{"formula": "ordered NaHgGe0.5Sn0.5", "sg": "P-6m2, #187", "xc": "SevenNet-l3i5 (machine-learned potential)", "remark": "doubtful: it relaxed to a cell whose proportions differ from the given one's by over 8%", "formation enthalpy [eV per atom]": -0.1}
{"formula": "AlP", "sg": "P6_3/mmc, #194", "xc": "LDA", "electronic density of states near the Fermi level (within about 0.2 eV) [states/eV per atom]": 0.180, "avg. Fermi velocity v_F [10⁵ m/s]": 4.277}